monoclinic Na3DyCl6 in P2_1/c, No. 14 | HSE06 hybrid DFT (remark: 4f levels left out) | calculated E_g 6.76 eV
tetragonal ScGaSn2 in P4/mmm, No. 123 | r2SCAN meta-GGA | calculated E_g 0.00 eV
tetragonal HfZr3O8 in I-42m, No. 121 | HSE06 hybrid DFT | calculated E_g 5.83 eV
GdYCF2 in P3m1 | r2SCAN meta-GGA | calculated E_g 1.40 eV
tetragonal Ti4NbIr5 in P4/mmm, No. 123 | r2SCAN meta-GGA | calculated E_g 0.00 eV
cubic SrZr3O4F6 in Fm-3m, No. 225 | HSE06 hybrid DFT | calculated E_g 6.40 eV
tetragonal VNiPt14 in P4/mmm, No. 123 | r2SCAN meta-GGA | calculated E_g 0.00 eV
monoclinic Na3La2PrTe6 in C2/m, No. 12 | HSE06 hybrid DFT (remark: 4f levels left out) | calculated E_g 1.93 eV
triclinic C7H15N3O6 in P1, No. 1 | HSE06 hybrid DFT | calculated E_g 6.31 eV
orthorhombic RuAl3 in Cmcm, No. 63 | r2SCAN meta-GGA | calculated E_g 0.00 eV
orthorhombic Ca8Mn6Ti2O23 in Pmm2, No. 25 | HSE06 hybrid DFT | calculated E_g 0.00 eV
Ba5Sn2As in I4/mcm | HSE06 hybrid DFT | calculated E_g 0.00 eV